First-principles data

When HfZr<sub>3</sub>C<sub>2</sub>N<sub>2</sub> (space group C2/m) is calculated with PET-OMat-S (machine-learned potential), the volume is 12.5 Å³ per atom.